Calculated properties

BaSc2Zn2 [Cmmm] by GGA-PBEsol (remark: without LO-TO splitting) → highest-frequency Γ mode without LO–TO splitting 227 1/cm